Formula	Symmetry	Theory	Electronic density of states near the Fermi level (within about 0.2 eV) [states/eV per atom]	Directionally averaged bare plasma frequency [eV]	Directionally averaged resistivity–mean free path product [10⁻¹⁶ Ω m²]
Ga4Cd	No. 12	WC	0.348	7.531	10.41